[PBEsol] bare monoclinic ZrO₂ (-111) slab, band of the Mo-O stretch of O bonded to Mo and two Zr (one mode per cell) at the reacting site after the step MoO2Cl2 → MoO2Cl* + Cl*, 1.3 nm² surface cell (remark: not checked against measurements; the product may have lower forms; rough, from few k-points): infrared intensity per cell, sum of the two in-plane polarizations = 530 km/mol
[PBEsol] hydrogen-terminated silicon (100)-(2×1) with one hydrogen atom at each end of every dimer, band of the symmetric Si-O stretch of O bonded to C and Si (the higher in wavenumber of 2 such; one mode per cell) at the reacting site after the step Si-H* + SiPh(OMe)3 → Si-SiPh(OMe)2* + MeOH, 1.2 nm² surface cell (remark: not checked against measurements; the product may have lower forms; rough, from few k-points): infrared intensity per cell, sum of the two in-plane polarizations = 93 km/mol
[PBEsol] α-cristobalite SiO2(101) with 4.9 single silanols per nm², band of the O-H stretch of OH bonded to Hf (the 2nd highest in wavenumber of 3 such; one mode per cell) at the reacting site after the step O-HfCl(OH)2* + H2O → O-Hf(OH)3* + HCl (earlier: HfCl4 binds at O-H and loses Cl as HCl, then H2O replaces the grafted group's Cl with OH, releasing HCl (twice)), 1.6 nm² cell (remark: not checked against measurements; the product may have lower forms): I_IR per cell (E ⊥ surface) = 1.0 km/mol
[r2SCAN+rVV10] bare Ir(111), band of the antisymmetric N-C stretch of CH3 bonded to N (mixed with the rock of CH3 bonded to N; the lower in wavenumber of 2 such; 3 modes per cell) at the reacting site after the step Hf(NMe2)4 → Hf(NMe2)3* + NMe2*, 1.0 nm² cell (remark: not checked against measurements; the product may have lower forms): I_IR per cell (E ⊥ surface) = 0.2 km/mol
[r2SCAN+rVV10] otherwise clean Si0.25Ge0.75(001)-2×1, band of the Si-H stretch of SiH bonded to two Ge and Si (one mode per cell) at the reacting site before the step Cl* + H* → HCl(g) (at neighbouring atoms of two dimers in one row (Si-Cl and Si-H)), 2.5 nm² surface cell (remark: not checked against measurements): I_IR per cell (E ⊥ surface) = 12 km/mol
[PBEsol] NH₂/NH-terminated β-Si₃N₄(0001) (6.0 NH₂ nm⁻², 6.0 NH nm⁻²), band of the twist of NH2 bonded to Hf and Si (mixed with the wag of NH2 bonded to Hf and Si; the higher in wavenumber of 2 such; one mode per cell) at the reacting site before the step N-H* + N-Hf(NH2)3* → (N)2Hf(NH2)2* + NH3 (earlier: HfCl4 binds at N-H and loses Cl as HCl, then NH3 replaces the grafted group's Cl with NH2, releasing HCl (three times)), 1.5 nm² surface cell (remark: not checked against measurements; rough, from few k-points): infrared intensity per cell, sum of the two in-plane polarizations = 57 km/mol
[PBEsol] hydroxylated (-111) surface of monoclinic HfO₂ with 2.3 terminal OH/nm² and 2.3 bridging OH/nm², band of the antisymmetric C-H stretch of CH3 bonded to Al (2 modes per cell) at the reacting site after the step O-H* + AlMe3 → O-AlMe2* + CH4, 1.3 nm² surface cell (remark: not checked against measurements; the product may have lower forms): I_IR per cell (E ⊥ surface) = 4.6 km/mol
[rev-vdW-DF2] clean germanium (100) surface with p(2×2) dimer buckling, band of the Mo-Cl stretch of Cl bonded to Mo (one mode per cell) at the reacting site after the step MoO2Cl2 → MoO2Cl* + Cl*, 1.3 nm² surface cell (remark: not checked against measurements; the product may have lower forms): I_IR per cell (E ⊥ surface) = 39 km/mol
[r2SCAN+rVV10] clean (110) surface of molybdenum, band of the symmetric stretch of H bonded to B and Mo (mixed with the antisymmetric Mo-B stretch of B bonded to four Mo; antisymmetric stretch of H bonded to B and Mo; the 3rd highest in wavenumber of 3 such; one mode per cell) at the reacting site after the step BH3 → BH2* + H*, 1.1 nm² surface cell (remark: not checked against measurements; the product may have lower forms): I_IR per cell (E ⊥ surface) = 0.0 km/mol
[PBEsol] Ru(0001) with 0.25 ML of O in hcp hollows, (2×2), band of the C-C stretch of CH bonded to two C and Ru (the 3rd highest in wavenumber of 4 such; one mode per cell) at the reacting site after the step RuCp2 → Ru(C5H5)* + C5H5*, 1.0 nm² surface cell (remark: not checked against measurements; the product may have lower forms): I_IR per cell (E ⊥ surface) = 6.5 km/mol
[PBEsol] hydroxylated α-Al2O3(0001), with 15.3 bridging OH per nm², band of the O-H stretch of hydrogen-bonded OH bonded to two Al and Ti (the lower in wavenumber of 2 such; one mode per cell) at the reacting site after the step O-SiMe3* + TiCl4 → O-TiCl3* + SiMe3Cl (earlier: SiMe3(NMe2) binds at O-H and loses NMe2 as HNMe2), 1.4 nm² cell (remark: not checked against measurements; the product may have lower forms; rough, from few k-points): infrared intensity per cell, sum of the two in-plane polarizations = 1100 km/mol
[rev-vdW-DF2] pristine InAs(110), band of the symmetric Si-C stretch of CH3 bonded to Si (one mode per cell) at the reacting site after the step SiMe3(NMe2) → SiMe3* + NMe2*, 1.6 nm² surface cell (remark: not checked against measurements; the product may have lower forms): I_IR per cell (E ⊥ surface) = 3.8 km/mol
[rev-vdW-DF2] bare Rh(111), band of the rock of CH3 bonded to C (mixed with the twist of CH2 bonded to C and Rh; the 4th highest in wavenumber of 4 such; one mode per cell) at the reacting site after the step ZnEt2 → ZnEt* + Et*, 1.0 nm² cell (remark: not checked against measurements; the product may have lower forms): I_IR per cell (E ⊥ surface) = 0.0 km/mol
[r2SCAN+rVV10] amorphous InGaZnO₄ surface model (OH coverage = 6.9 nm⁻²), band of the antisymmetric deformation of CH3 bonded to C (4 modes per cell) at the reacting site before the step O-AlMe(OiPr)* + H2O → O-Al(OH)(OiPr)* + CH4 (earlier: AlMe2(OiPr) monomer binds at O-H and loses Me as CH4), 1.2 nm² surface cell (remark: not checked against measurements; one small patch, and a learned potential made the glass): I_IR per cell (E ⊥ surface) = 6.0 km/mol
[rev-vdW-DF2] GaN(10-10), with one NH2 on each top Ga and one H on each top N, band of the antisymmetric Ga-N stretch of NH bonded to three Ga (mixed with the Ga-N stretch of NH2 bonded to Ga; 11 modes per cell), 1.0 nm² cell (remark: not checked against measurements; less sure, as it couples to atoms that were held): I_IR per cell (E ⊥ surface) = 12 km/mol